Simulation summary

At the r2SCAN+rVV10 level, the ligand transfer F* + GaCl3 → Cl* + GaFCl2, which hands Cl to a top Al atom (originally bonded to 2 O and 2 F) on amorphous-phase Al2O3, θ(F) = 7.2 nm⁻² (1.11 nm² surface cell) (remark: one patch of a glass that a learned potential made; the surface is metastable, as it has a lower form) shows a ZPE correction to Ea (from the adsorbed state) of 0.00 eV, a zero-point energy correction to the transition-state energy, relative to the separated reactants of 0.02 eV, a zero-point correction to the adsorption energy before reaction of 0.03 eV and a zero-point energy correction to the reaction energy, from separated reactants to separated products of -0.01 eV.
At the r2SCAN+rVV10 level, the etch step *Ti + *I → TiI(g) (the Ti is an adatom, and takes I from the terrace) on Ti(0001) with its terrace covered by 0.8 I per nm² (1.19 nm² surface cell) (remark: r2SCAN+rVV10's magnetism here may be an artefact) shows a change in zero-point energy from initial state to transition state of 0.00 eV.
At the r2SCAN+rVV10 level, the etch step (*N)(*O)2Si(OH) + H2O(g) + H2O(g) → (*O)2Si(OH)2 + *NH + H2O(g) (H2O breaking the Si-N back bond, with a second H2O as the proton's relay) on non-crystalline Si2N2O with functional groups at areal densities of 1.7 nm⁻² (NH2), 3.4 nm⁻² (OH) and 3.4 nm⁻² (NH) (surface Si with pre-reaction bonds to O of 1.62, 1.63 and 1.63 Å and to N of 1.71 Å, of which the 1.71 Å one breaks, lateral cell area 1.18 nm²) (remark: one patch of a glass that a learned potential made; one site of one small amorphous model; the surface is metastable, as it has a lower form) shows a barrier ZPE correction (referenced to the adsorbed initial state) of -0.10 eV, a ZPE correction to the transition-state energy relative to the separated reactants of 0.13 eV and a zero-point energy correction to the co-adsorption energy of the two reactant molecules of 0.22 eV.
According to r2SCAN+rVV10, the etch step (*Ge)Ge(OH)3 + H2O(g) + NH3(g) → *GeH + Ge(OH)4(g) + NH3(g) (H2O breaking the last Ge-Ge back bond, with NH3 as the proton's relay; once the site has reacted with 2 H2O) on Ge(100)(2×1) with two H atoms per dimer (one on each Ge) (1.28 nm² surface cell) has a barrier ZPE correction (referenced to the adsorbed initial state) of -0.17 eV, a ZPE correction to the transition-state energy relative to the separated reactants of 0.03 eV and a zero-point energy correction to the co-adsorption energy of the two reactant molecules of 0.20 eV.
According to r2SCAN+rVV10, the reaction BCl* → B* + Cl* (decomposition of an adsorbed fragment; the group's Cl moves to a surface Si atom that is two bonds from its site) bridging the two atoms of one dimer (Si and Si) on otherwise adsorbate-free Si0.5Ge0.5(001) 2×1 surface, epitaxially strained to Si (−2.0%) (2.36 nm² surface cell) (remark: one random arrangement of the alloy) has a change in activation barrier due to zero-point energy of -0.03 eV and a ΔZPE of reaction of -0.01 eV.
According to r2SCAN+rVV10, the reaction H2O → OH* + H* (dissociative adsorption) on bare Ag(111) (1.15 nm² cell) has a zero-point vibrational contribution to the activation energy out of the adsorbed precursor state of -0.23 eV, a zero-point energy correction to the transition-state energy relative to the separated reactants of -0.18 eV, a zero-point energy correction to the adsorption energy before reaction of 0.05 eV and a change in the product's energy relative to the separated reactants on including ZPE of -0.13 eV.
At the r2SCAN+rVV10 level, the reaction GeH3Cl(g) → GeH3* + Cl* (dissociative adsorption) at neighbouring atoms of two dimers in one row (bare Si and bare Si) on Si(001)-(2×1) with all other surface sites capped by H (2.36 nm² surface cell) shows a zero-point vibrational contribution to the activation energy out of the adsorbed precursor state of -0.02 eV, a zero-point energy correction to the transition-state energy relative to the separated reactants of 0.00 eV, a zero-point energy correction to the adsorption energy before reaction of 0.02 eV and a change in the product's energy relative to the separated reactants on including ZPE of 0.03 eV.
According to r2SCAN+rVV10, the reaction Si-O-H* + SiMe3(NMe2) → Si-O-SiMe3* + HNMe2 (next cycle's ligand exchange; following O-H* + SiCl4 → O-SiCl3* + HCl and then O-SiCl3* + H2O → O-SiCl2(OH)* + HCl and then O-SiCl2(OH)* + H2O → O-SiCl(OH)2* + HCl and then O-SiCl(OH)2* + H2O → O-Si(OH)3* + HCl; the grafted Si is bonded to one O of the surface) on α-cristobalite SiO2(101) with a single-silanol density of 4.9 nm⁻² (1.63 nm² supercell) has a ZPVE correction to ΔE‡ referenced to the adsorbed reactants of 0.03 eV, a zero-point energy correction to the transition-state energy relative to the separated reactants of 0.03 eV, a zero-point energy correction to the adsorption energy before reaction of 0.00 eV and a zero-point energy correction to the reaction energy (separated reactants to separated products) of 0.06 eV.
At the r2SCAN+rVV10 level, the etch step HF(g) → F (on 1 W) + H (on 1 N) (HF splitting its H-F bond, starting over W and N) on bare tetragonal W2N(001), of the β-Mo2N type (1.46 nm² surface cell) (remark: its electronic state is in doubt; the surface is metastable, as it has a lower form) shows a ZPE correction to Ea (from the adsorbed state) of -0.07 eV and a zero-point correction to the adsorption energy before reaction of 0.03 eV.
At the r2SCAN+rVV10 level, the etch step *OH + *OH → *O + H2O(g) (H2O forming from OH and a neighbouring OH; once the site has reacted with 2 HF) on pristine IrO2(110) surface (1.20 nm² surface cell) (remark: the initial surface may have a lower form) shows a change in zero-point energy from initial state to transition state of -0.19 eV.
According to r2SCAN+rVV10, the reaction O-H* + InEt3 → O-InEt2* + C2H6 (first ligand exchange) on amorphous InGaZnO4 with 6.9 × 10¹⁴ OH groups/cm² (1.16 nm² supercell) (remark: one patch of a glass that a learned potential made) has a ZPVE correction to ΔE‡ referenced to the adsorbed reactants of -0.12 eV, a zero-point energy correction to the transition-state energy relative to the separated reactants of -0.11 eV, a zero-point energy correction to the adsorption energy before reaction of 0.00 eV and a zero-point energy correction to the reaction energy (separated reactants to separated products) of 0.03 eV.
At the r2SCAN+rVV10 level, the etch step *HfBr + HBr(g) → *HfBr-Br + H (on 1 O), where Br is shared with Hf (HBr splitting its H-Br bond; once the site has reacted with 1 HBr) on pristine monoclinic HfO2(-111) (1.31 nm² surface cell) (remark: the saddle may be that of another motion) shows a zero-point correction to the activation barrier (from an intermediate) of 0.00 eV and a zero-point energy correction to the transition-state energy, relative to the separated reactants of 0.02 eV.
According to r2SCAN+rVV10, the etch step *OH + *OH → *O + H2O(g) (H2O forming from OH and a neighbouring OH; once the site has reacted with 2 HCl) on bare RuO2(110) (1.18 nm² cell) (remark: r2SCAN+rVV10's magnetism here may be an artefact; the initial surface may have a lower form) has a change in zero-point energy from initial state to transition state of -0.16 eV and a ZPE correction to the reaction energy toward the non-interacting products of -0.16 eV.
According to r2SCAN+rVV10, the etch step (*N)2(*NH)Si(NH2) + HF(g) → (*N)2SiF(NH2)···*NH2 (HF adding across the Si-N back bond (to *NH), with a neighbouring group of the surface as the proton's relay) on amorphous Si3N4 with 4.3 NH2 and 4.3 NH per nm² (at the Si that starts bonded to N at 1.71, N at 1.71, N at 1.81 and N at 1.85 Å, 1.16 nm² cell) (remark: one patch of a glass that a learned potential made; one site of one small amorphous model; the saddle covers only a later part of the step; the surface is metastable, as it has a lower form) has a barrier ZPE correction (referenced to the adsorbed initial state) of 0.00 eV.
At the r2SCAN+rVV10 level, the ligand transfer F* + SiCl3(CH3) → Cl* + SiFCl2(CH3), which hands Cl to a top In atom (originally bonded to 3 O and 3 F) on fluorinated bixbyite In2O3(111), with 3.4 F per nm² (1.78 nm² cell) (remark: the reagent may bind far more strongly at the surface's O) shows a ZPE correction to Ea (from the adsorbed state) of 0.01 eV and a zero-point correction to the adsorption energy before reaction of 0.02 eV.
According to r2SCAN+rVV10, the reaction O-H* + MoO2Cl2 → O-MoO2Cl* + HCl (first ligand exchange) on monoclinic ZrO2(-111) bearing 2.3 terminal OH, 2.3 bridging OH and 2.3 H2O per nm² (hydroxylated) (1.33 nm² supercell) (remark: other bonds change too; the saddle covers only part of the step; the saddle may be that of another motion) has a ZPVE correction to ΔE‡ referenced to the adsorbed reactants of -0.05 eV and a zero-point energy correction to the transition-state energy relative to the separated reactants of 0.04 eV.
According to r2SCAN+rVV10, the reaction Si(OEt)4 → Si(OEt)3* + OEt* (dissociative adsorption) on pristine TiN(100) surface (1.16 nm² surface cell) (remark: crowded by its periodic images) has a zero-point vibrational contribution to the activation energy out of the adsorbed precursor state of -0.05 eV and a zero-point energy correction to the transition-state energy relative to the separated reactants of -0.04 eV.
At the r2SCAN+rVV10 level, the reaction GaCl(g) + NH2* → NH(GaHCl)* (insertion in a surface bond) at a surface Al atom on (0001) surface of AlN, hydrogen-terminated away from the reaction site (0.75 ML H coverage, H on an adjacent Al, 1.00 nm² surface cell) (remark: the surface rearranged as it relaxed) shows a zero-point vibrational contribution to the activation energy out of the adsorbed precursor state of -0.19 eV, a zero-point energy correction to the transition-state energy relative to the separated reactants of -0.16 eV and a zero-point energy correction to the adsorption energy before reaction of 0.03 eV.
According to r2SCAN+rVV10, the etch step *RuO2Cl + *Cl → RuO2Cl2(g) (the Ru is an adatom, and takes Cl from the terrace) on Ru(10-10) with its terrace covered by 6.5 Cl per nm² (0.92 nm² surface cell) (remark: r2SCAN+rVV10's magnetism here may be an artefact; the saddle may be that of another motion) has a change in zero-point energy from initial state to transition state of -0.02 eV.
According to r2SCAN+rVV10, the reaction OMe* → O* + CH3* (ligand's decomposition on a metal; following MeOH → OMe* + H) on bare Pt(111) surface (1.07 nm² surface cell) (remark: its electronic state is in doubt) has a change in activation barrier due to zero-point energy of -0.10 eV and a ΔZPE of reaction of -0.06 eV.
According to r2SCAN+rVV10, the ligand transfer O* + SO2Cl2 → O-SO2Cl* + Cl*, which hands Cl to a top Sc atom (originally bonded to 5 O) on bare (111) facet of bixbyite-structured Sc2O3 (1.67 nm² surface cell) has a ZPE correction to Ea (from the adsorbed state) of 0.00 eV, a zero-point energy correction to the transition-state energy, relative to the separated reactants of 0.03 eV and a zero-point correction to the adsorption energy before reaction of 0.02 eV.
At the r2SCAN+rVV10 level, the reaction SH* → S* + H* (decomposition of an adsorbed fragment; the group's H moves to a surface P atom that is three or more bonds from its site, and its S atom bonds to a surface Ga atom that is two bonds from its site) at two bonded surface atoms (Ga-SH and P-H) on otherwise clean GaP(110) surface (1.25 nm² supercell) shows a zero-point correction to the activation barrier (from the start of the path) of -0.05 eV and a zero-point correction to the reaction energy of 0.00 eV.
At the r2SCAN+rVV10 level, the reaction Br* + H* → HBr(g) (recombinative desorption) at the two atoms of one dimer (Ge-Br and Sn-H) on Ge(001)-(2×1) with all other surface sites capped by Cl (2.56 nm² surface cell) shows a change in activation barrier due to zero-point energy of -0.08 eV and a difference in zero-point energy between the separated products and the reactant state (products minus reactant) of -0.05 eV.
According to r2SCAN+rVV10, the etch step *InCl + Cl2(g) → *InCl-Cl + Cl (on 1 As), where Cl is shared with In (Cl2 splitting its Cl-Cl bond; once the site has reacted with 1 Cl2) on pristine InAs(110) surface (1.57 nm² surface cell) (remark: the saddle covers only a later part of the step) has a ZPE correction to the activation energy (from the start of the reaction path) of -0.01 eV and a zero-point energy correction to the transition-state energy, relative to the separated reactants of 0.02 eV.
At the r2SCAN+rVV10 level, the reaction O-Ti(NMe2)3* + O3 → O-Ti(NMe2)2(NMeCH2-OOOH)* (oxidant's insertion; following O-H* + Ti(NMe2)4 → O-Ti(NMe2)3* + HNMe2; the grafted Ti is bonded to one O of the surface) on anatase TiO2(001) surface hydroxylated with 4.7 singly coordinated (terminal) OH per nm² (1.28 nm² surface cell) (remark: an electron probably moves on adsorption; the starting surface has a lower form; the surface has already gained unpaired spins) shows a zero-point vibrational contribution to the activation energy out of the adsorbed precursor state of -0.14 eV and a zero-point energy correction to the adsorption energy before reaction of 0.07 eV.
At the r2SCAN+rVV10 level, the reaction AsH2C(CH3)3(g) → AsHC(CH3)3* + H* (dissociative adsorption; AsHC(CH3)3 goes to the Ga atom and H to the As atom) at the two atoms of one dimer (bare Ga and bare As) on clean GaAs(001)-c(4×4)α surface (dimer in the middle position of its block, in-plane cell area 1.28 nm²) shows a zero-point vibrational contribution to the activation energy out of the adsorbed precursor state of -0.11 eV, a zero-point energy correction to the transition-state energy relative to the separated reactants of -0.09 eV, a zero-point energy correction to the adsorption energy before reaction of 0.02 eV and a change in the product's energy relative to the separated reactants on including ZPE of 0.00 eV.
At the r2SCAN+rVV10 level, the reaction Cl* + AlMe2* → AlMe2Cl (ligand's removal by a reducing agent's fragment; following AlMe2Cl → AlMe2* + Cl*; the grafted Al is bonded to three Rh of the surface) on bare Rh(111) (0.99 nm² cell) (remark: r2SCAN+rVV10's magnetism here may be an artefact) shows a change in activation barrier due to zero-point energy of -0.01 eV and a difference in zero-point energy between the separated products and the reactant state (products minus reactant) of -0.02 eV.
According to r2SCAN+rVV10, the reaction Me* + H* → CH4 (ligand's removal by adsorbed hydrogen; following CH4 → Me* + H*) on bare W(110) (1.13 nm² cell) has a ZPVE correction to the energy barrier, referenced to an intermediate of 0.00 eV and a difference in zero-point energy between the separated products and the reactant state (products minus reactant) of 0.11 eV.
At the r2SCAN+rVV10 level, the reaction AlCl3(g) + NH2* → NH(AlCl2)* + HCl(g) (exchange with a surface group; the two bonds swap partners) at a surface In atom on otherwise clean InN(10-10) surface (H adsorbed on a neighbouring N atom, 1.61 nm² slab cell) (remark: other bonds change too; the surface rearranged as it relaxed) shows a ZPVE correction to the energy barrier, referenced to an intermediate of -0.17 eV, a zero-point energy correction to the transition-state energy relative to the separated reactants of -0.11 eV and a zero-point energy correction to the reaction energy from the separated reactants to the separated products of -0.14 eV.
According to r2SCAN+rVV10, the reaction F* + H* → HF (ligand's removal by adsorbed hydrogen; following HF → F* + H*) on bare Co(0001) surface (0.84 nm² surface cell) has a change in activation barrier due to zero-point energy of -0.11 eV and a difference in zero-point energy between the separated products and the reactant state (products minus reactant) of 0.01 eV.
According to r2SCAN+rVV10, the reaction CH3* + H* → CH4(g) (recombinative desorption) at the two atoms of one dimer (C-CH3 and C-H) on otherwise H-terminated diamond(001)-(2×1) surface (1.01 nm² surface cell) (remark: the saddle covers only part of the step) has a change in activation barrier due to zero-point energy of -0.32 eV.
At the r2SCAN+rVV10 level, the reaction SiHMe3 → SiMe3* + H* (dissociative adsorption) on bare Cu(111) (0.88 nm² cell) shows a zero-point vibrational contribution to the activation energy out of the adsorbed precursor state of -0.05 eV, a zero-point energy correction to the transition-state energy relative to the separated reactants of -0.07 eV, a zero-point energy correction to the adsorption energy before reaction of -0.01 eV and a change in the product's energy relative to the separated reactants on including ZPE of -0.04 eV.